Simulation summary

formula	symmetry	theory	result
In1 Pd1 Sr1 Zn2	Imm2	DFT (r2SCAN)	average QTAIM atomic volume of Sr 19.6 Å3; average QTAIM atomic volume of Pd 25.7 Å3; average QTAIM atomic volume of Zn 20.0 Å3; average QTAIM atomic volume of In 23.9 Å3
Be1 Bi1 Cs1 Te3	P2_1/m	r2SCAN+rVV10	average QTAIM atomic volume of Cs 39.3 Å3; average QTAIM atomic volume of Bi 25.9 Å3; average QTAIM atomic volume of Be 3.5 Å3; average QTAIM atomic volume of Te 47.7 Å3
CaCu5-type EuCu5	-	DFT (r2SCAN)	average QTAIM atomic volume of Eu 18.6 Å3; average QTAIM atomic volume of Cu 14.5 Å3
palladium monotelluride	Fm-3m	DFT (r2SCAN)	average QTAIM atomic volume of Pd 18.5 Å3; average QTAIM atomic volume of Te 24.7 Å3
Ca3 Mg5	Cmmm	DFT (r2SCAN)	average QTAIM atomic volume of Ca 17.8 Å3; average QTAIM atomic volume of Mg 35.9 Å3
Cu1 Pu1 Rb1 Se2 Te1	P2_1/m	r2SCAN+rVV10	average QTAIM atomic volume of Rb 28.1 Å3; average QTAIM atomic volume of Cu 15.0 Å3; average QTAIM atomic volume of Pu 20.4 Å3; average QTAIM atomic volume of Te 41.8 Å3; average QTAIM atomic volume of Se 36.1 Å3
Ba3 O7 U2	C2	r2SCAN+U	average QTAIM atomic volume of Ba 26.0 Å3; average QTAIM atomic volume of U 16.4 Å3; average QTAIM atomic volume of O 16.2 Å3
Ag7 As1	Fm-3m	DFT (r2SCAN)	average QTAIM atomic volume of Ag 17.2 Å3; average QTAIM atomic volume of As 19.3 Å3
Cu1 In2 La1 Ni1	P4/nmm	DFT (r2SCAN)	average QTAIM atomic volume of La 23.4 Å3; average QTAIM atomic volume of Ni 18.4 Å3; average QTAIM atomic volume of Cu 17.8 Å3; average QTAIM atomic volume of In 22.8 Å3
Ca1 Pt4 Sc3	P4/mmm	DFT (r2SCAN)	average QTAIM atomic volume of Ca 11.6 Å3; average QTAIM atomic volume of Sc 10.3 Å3; average QTAIM atomic volume of Pt 26.1 Å3
TiOBr	Pmmn	r2SCAN+U+rVV10	average QTAIM atomic volume of Ti 9.1 Å3; average QTAIM atomic volume of O 13.3 Å3; average QTAIM atomic volume of Br 34.2 Å3
C17H16N4O2	P-1	r2SCAN+rVV10	average QTAIM atomic volume of C 9.7 Å3; average QTAIM atomic volume of H 6.2 Å3; average QTAIM atomic volume of O 13.3 Å3; average QTAIM atomic volume of N 16.1 Å3